First-principles data

| Crystal | Symmetry | Theory | DD-r2SCANH minimum direct gap minus fundamental gap [eV] |
|---|---|---|---|
| Ag2Al7BiGa2S16 | C2 | DD-r2SCANH with spin-orbit coupling | 0.43 |
| Al14Ca11O32 | C2 | DD-r2SCANH | 0.00 |
| BeCd3Te4 | I-42m | DD-r2SCANH with spin-orbit coupling | 0.00 |
| SrGeO3 | P-1 | DD-r2SCANH with spin-orbit coupling | 0.00 |
| Cs3F6La | P21/c | DD-r2SCANH with spin-orbit coupling | 0.00 |
| chalcopyrite LiInS2 | I-42d | DD-r2SCANH with spin-orbit coupling | 0.00 |
| In2O6SnZn | R3 | DD-r2SCANH with spin-orbit coupling | 0.03 |
| rhombohedral AlBiO3 | R3c | DD-r2SCANH with spin-orbit coupling | 0.02 |